adsorbed Co monomer on Ti(0001) stretched biaxially by 3% / DFT (PBEsol) (remark: the same calculation in r2SCAN+rVV10 missed its lab check on metal adatoms; the adatom is metastable, as it's lower once it enters or rearranges the surface; functionals disagree on its spin) / adsorption energy from the free atom (negative if bound): -5.741 eV
isolated Ir adatom on Os(0001) / RPBE (remark: the same calculation in r2SCAN+rVV10 missed its lab check on metal adatoms) / adsorption energy from the free atom (negative if bound): -5.834 eV